Computed values

single Nb atom on freestanding monolayer 1H-MoTe<sub>2</sub> with a V_Mo defect, adsorption site, 62-atom periodic sheet / HSE06+rVV10 on r2SCAN+rVV10 geometries / highest filled level relative to the vacuum (on the atom's side) -4.94 eV / lowest empty level relative to the vacuum (on the atom's side) -4.25 eV
single Cr atom on suspended pristine single-layer h-BN, 2% biaxial tension applied, adsorption site, 72-atom periodic sheet / r2SCAN+rVV10 / highest filled level relative to the vacuum (on the atom's side) -3.71 eV / lowest empty level relative to the vacuum (on the atom's side) -1.52 eV
one Ta atom on free-standing pristine monolayer 1H-WSe2, at 6% biaxial tension, where it lands, in a periodic sheet of 81 atoms / HSE06+rVV10 on r2SCAN+rVV10 geometries (remark: the spin state depends on the k-mesh) / highest filled level relative to the vacuum (on the atom's side) -4.73 eV / lowest empty level relative to the vacuum (on the atom's side) -4.37 eV
one Ca atom on a free-standing InSe monolayer missing one Se atom from its upper face, adatom arriving from the upper side, at its relaxed position, 63-atom periodic layer / HSE06+rVV10 on r2SCAN+rVV10 geometries / highest filled level relative to the vacuum (on the atom's side) -4.69 eV / lowest empty level relative to the vacuum (on the atom's side) -3.36 eV
one Sc atom on free-standing monolayer 1H-WS2 with a vacancy of one W and three of its S neighbours (cut from the upper face), where it lands from above, in a periodic sheet of 77 atoms / r2SCAN+rVV10 / highest filled level relative to the vacuum (on the atom's side) -5.52 eV / lowest empty level relative to the vacuum (on the atom's side) -5.17 eV
one Cd atom on a free-standing InSe monolayer missing one Se atom from its upper face, adatom arriving from the upper side, at its relaxed position, 63-atom periodic layer / HSE06+rVV10 on r2SCAN+rVV10 geometries / highest filled level relative to the vacuum (on the atom's side) -5.68 eV / lowest empty level relative to the vacuum (on the atom's side) -4.07 eV
one Cs atom on suspended single-layer 1H-MoSe<sub>2</sub> with one O substituting for Se on the upper side, adatom arriving from the upper side, at its relaxed position, 81-atom periodic layer / HSE06+rVV10 on r2SCAN+rVV10 geometries (remark: the spin state depends on the k-mesh) / highest filled level relative to the vacuum (on the atom's side) -3.54 eV / lowest empty level relative to the vacuum (on the atom's side) -3.22 eV
Ca single atom on free-standing 1L h-BN with a four-atom vacancy cluster (one N plus three neighbours) terminated by 6 H, one per rim atom, adsorption site, 74-atom periodic sheet / HSE06+rVV10 on r2SCAN+rVV10 geometries / highest filled level relative to the vacuum (on the atom's side) -3.69 eV / lowest empty level relative to the vacuum (on the atom's side) -1.73 eV
one Pd atom on free-standing monolayer 1H-MoS<sub>2</sub> with one S vacancy in the top face, under 6% biaxial tensile strain, adatom arriving from the upper side, at its relaxed position, 80-atom periodic layer / HSE06+rVV10 on r2SCAN+rVV10 geometries / highest filled level relative to the vacuum (on the atom's side) -5.97 eV / lowest empty level relative to the vacuum (on the atom's side) -5.13 eV
one Sr atom on free-standing monolayer 1H-MoTe2 with one Mo vacancy, where it lands, in a periodic sheet of 62 atoms / HSE06+rVV10 on r2SCAN+rVV10 geometries (remark: the spin state depends on the k-mesh) / highest filled level relative to the vacuum (on the atom's side) -4.06 eV / lowest empty level relative to the vacuum (on the atom's side) -3.40 eV